Computed values

Task: estimate the LDA result for a (100)-oriented AgLi₂NaI₄ surface (space group I4̄2m) (6.6 Å thin film) (remark: doubtful: it includes the strain energy of another functional's geometry).
Answer: surface energy 0.40 J/m2

Task: estimate the PET-MAD-S 1.6 (machine-learned potential) result for the (100) surface of InGaBSb3 (space group Imm2) (4.1 Å film).
Answer: surface energy 0.46 J/m2

Task: estimate the r2SCAN result for a (100)-oriented Co₅Cr surface (space group C2/m) (7.3 Å thin film) (remark: doubtful).
Answer: surface energy 2.91 J/m2

Q: What does HSE06 give for a (110)-oriented BiIn₃Ag₂ surface (space group Fmm2) (4.9 Å thin film) (remark: doubtful: it includes the strain energy of another functional's geometry)?
A: The surface energy is 0.44 J/m2.